Calculated properties

Q: What does transition-state theory on HSE06-D3(BJ)//r2SCAN+rVV10 give for Si2H6 adsorbed on amorphous HfO2 film surface with an areal OH density of 6.7/nm² (slab cell with a surface area of 1.19 nm²) (remark: not checked against measurements; one patch of a glass that a learned potential made)?
A: The Arrhenius activation energy for molecular desorption (250 °C) is 0.68 eV, the base-10 logarithm of the rate constant for desorption of the intact molecule in s⁻¹ at 150 °C is 7.1, the base-10 logarithm of the rate constant for desorption of the intact molecule in s⁻¹ at 250 °C is 8.6, the base-10 logarithm of the rate constant for desorption of the intact molecule in s⁻¹ at 350 °C is 9.7 and the base-10 logarithm of the rate constant for desorption of the intact molecule in s⁻¹ at 450 °C is 10.4.